InBi in P4/nmm by r2SCAN+rVV10 → spectral width of the indefinite-permittivity range 0.00 eV, average interband ε₂ between 800 and 2500 nm 41
Cu3Pd4Ti2 in C2/m, no. 12 by DFT-r2SCAN → optical reflectivity R at 450 nm 56 %, optical reflectivity R at 550 nm 54 %, optical reflectivity R at 633 nm 55 %, optical reflectivity R at 650 nm 56 %
CuYOS in P2_1, no. 4 by r2SCAN shifted to the HSE06 gap → refractive index in the long-wavelength limit 2.12, high-frequency dielectric constant 4.50, index of refraction at 589 nm 2.22, birefringence in the long-wavelength limit 0.069, optical anisotropy Δn (589 nm) 0.068, Abbe coefficient 15
PbSCNCl in Pnma, no. 62 by r2SCAN shifted to the HSE06 gap → na(589 nm) 2.62, n (E ∥ b, λ = 589 nm) 2.13, refractive index at 589 nm for light polarized along c 2.25
Sn2AlPd9 in P4/mmm, no. 123, 119Sn Mössbauer spectroscopy by DFT-r2SCAN → Sn IS vs. CaSnO3 or SnO2 1.70 mm/s, nuclear quadrupole splitting of Sn -0.06 mm/s, electric field gradient (EFG) Vzz at tin nuclei 0.78 ×10²¹ V/m², quadrupole asymmetry parameter for tin 0.00
Pd8As in I4/mmm, no. 139 by DFT-r2SCAN → Im ε_inter at ħω = 3 eV 10, Im ε_inter at ħω = 5 eV 5.3
AuIr2Mg2Sc5 in P4/mbm, no. 127 by DFT-r2SCAN → worst-axis resistivity scaling figure of merit ρ0 × λ 26.6 ×10⁻¹⁶ Ω m²
Y4Ag2ZnAl in R-3m by DFT-r2SCAN → incompressibility 69 GPa
BaGeF4 in P4/nmm by r2SCAN+rVV10 → ab-plane hole mass 1.7 mₑ
CrCuFrTe3 in P2_1/m, no. 11 by r2SCAN+rVV10 → ⟨q_Bader⟩(Fr) 0.77 e, ⟨q_Bader⟩(Cu) 0.21 e, ⟨q_Bader⟩(Cr) 1.01 e, ⟨q_Bader⟩(Te) -0.66 e
RbSO2Br in Pmmn by r2SCAN+rVV10 → modulus of rigidity (G) 5.6 GPa, tensile modulus 15.0 GPa, Poisson coefficient 0.34, density ρ 3.25 g/cm³, modulus of hydrostatic compression 15.6 GPa, elastic anisotropy (universal index) 5.4
Zn4Te3Se in P-43m by r2SCAN+rVV10 → DOS effective mass md* of the conduction band 0.16 mₑ, effective density of states at the conduction band edge at room temperature 1.6e+18 cm^-3, energy of the next conduction band above the lowest one 0.94 eV, effective mass (holes) 0.52 mₑ, m*_DOS,h 1.6 mₑ, effective density of states in the valence band at room temperature 5.2e+19 cm^-3